First-principles data

Calculations on the band of the scissor of SiH2 bonded to C and Ge (one mode per cell) at the reacting site after the step SiH3CH3(g) → SiH2CH3* + H* (at the two atoms of one dimer (bare Si and bare Ge)) on clean 2×1-reconstructed Si(001) surface (2.4 nm² surface cell) with rev-vdW-DF2 (remark: not checked against measurements; the product may have lower forms) yield an I_IR per cell (E ⊥ surface) of 2.8 km/mol.